- intermediate in the gas-phase formation of Ir(CH3)Cl2 and Al(CH3)2Cl from IrCl3 and Al(CH3)3 via ligand exchange, triplet, with both the old and the new bonds, off the path: ωB97M-V//ωB97X-D3(BJ) (remark: not checked against measurements; strong spin-orbit coupling is left out) relative enthalpy ΔH at 298 K (isolated reactants taken as zero) -182.8 kJ/mol
- gas-phase dissociation AlCl(OMe) → Al(OMe) + Cl: r²SCAN-D4//ωB97X-D3(BJ) (remark: not checked against measurements) BDE(0 K) 3.27 eV